TiNbAl6 in C2/m / PBEsol / ΔEf: -0.4 eV atom⁻¹
BiAsS3, two-dimensional structure / PBEsol / ΔEf: -0.2 eV atom⁻¹
CdCl2-type nickel iodide / PET-OMat-S (machine-learned potential) (remark: not the ground state; doubtful: it includes the strain energy of another functional's geometry) / ΔEf: -0.2 eV atom⁻¹ [experiment: formation enthalpy = -90 kJ/mol, or -0.311 eV/atom (trigonal, 298 K)]
ordered InP0.25As0.75 in Amm2 / PBEsol / ΔEf: -0.2 eV atom⁻¹
Ag3Cl2Br in P-6m2 / MS2 / ΔEf: -0.3 eV atom⁻¹
WC-type tantalum carbide in P-6m2 / PBE / ΔEf: -0.2 eV atom⁻¹ [experiment: TaC (face-centred cubic, Fm-3m): formation enthalpy = -144.8 kJ/mol]
LiAg6Cd in P4/mmm / AM05 / ΔEf: -0.1 eV atom⁻¹
Cs2AgInI6 in Fm-3m / SevenNet-0+D3(BJ) (machine-learned potential) / ΔEf: -1.2 eV atom⁻¹
ordered WSe1.75Te0.25 in Cm / PET-OMat-S+D3(BJ) (machine-learned potential) / ΔEf: -0.5 eV atom⁻¹
AgCrSeTe in R3m / PBEsol / ΔEf: -0.2 eV atom⁻¹
Au2CuSn3 in R-3c / PBEsol / ΔEf: -0.2 eV atom⁻¹
VTaNbC3 in P-3m1, P-3m1 order with 33% unlike pairs / r²SCAN / ΔEf: -0.6 eV atom⁻¹